First-principles data

When a neutral bismuth vacancy (V_Bi) in tetragonal Bi₄Y₅Te (I4/m, tetragonal) (30-atom cell, from the pure elements) is calculated with r2SCAN, the E_form is 3.49 eV. When a neutral nickel vacancy (V_Ni) (site 1 of 2) in tetragonal Ni₄PdSc₅ (P4/mmm, tetragonal) (40-atom cell, from the pure elements) is calculated with r2SCAN, the E_form is 1.40 eV. We ran SevenNet-0 (machine-learned potential) on a neutral Te-on-B antisite in Hf2BTe (R-3m) (28-atom cell, from the pure elements) and found that its E_form is 0.36 eV. When a neutral titanium vacancy (V_Ti) in cubic Ti₃ZrN (Pm3̄m, cubic) (40-atom cell, from the pure elements) is calculated with SG4 (remark: doubtful: it includes the strain energy of another functional's geometry), the E_form is 3.79 eV.